amorphous SiO2 with 4.1 OH per nm², band of the bend of OH bonded to Hf and Si (one mode per cell) at the reacting site before the step O-H* + O-HfI3* → (O)2HfI2* + HI (earlier: HfI4 binds at O-H and loses I as HI), 1.5 nm² cell; GGA-PBEsol (remark: not checked against measurements; one small patch, and a learned potential made the glass; rough, from few k-points); IIR per cell (in-plane, x + y): 73 km/mol